{"compound": "Al at the Σ7 (21-30)[0001] symmetric tilt grain boundary in hcp Ru", "system": "one solute atom per 0.61 nm²", "method": "r²SCAN", "remark": "not checked against measurements; the host has moments that may be an artifact", "surface segregation energy from a substitutional site in bulk Ru, solute left at its as-cleaved site (negative if bound) [eV]": -1.12}